{"compound": "Sr3Sc2Ge3O12", "space_group": "Ia-3d", "method": "r²SCAN with independent particles and HSE06's gap", "Abbe coefficient": 48.2, "spread of the absorption onset energy E_onset between polarisations [eV]": 0.00, "independent-particle electronic dielectric constant": 3.30, "photovoltaic efficiency limit for an absorber thickness of 500 nm [%]": 0.0, "α(589 nm) [per μm]": 0.00}